First-principles data

Cl$_2$O$_3$SiSr$_2$ (I4/m), (101) face, a half layer of Cl termination above Sr, OCl, Sr, Cl, O, a half layer of Cl and SrSi, from the bulk band edges / DFT-HSE06 / VBM depth below vacuum 8.44 eV
monoclinic HfO2 (P21/c), Lu on Hf's site next to S on O's site / DFT-HSE06 (remark: Lu_Hf–S_O(+7) may not be converged; the host may rearrange around Lu_Hf–S_O(+5); Lu_Hf–S_O(+5) may not be converged; a level of Lu_Hf–S_O may be missing) / charge-state transition level (7+/5+) referenced to the VBM 0.47 eV / charge-state transition level (7+/5+) under the CBM 5.22 eV